Computed values

crystal & space group & functional & K$_0$ [GPa] \\
\hline
AlGa$_2$N$_3$ & Immm & PBEsol & 243 \\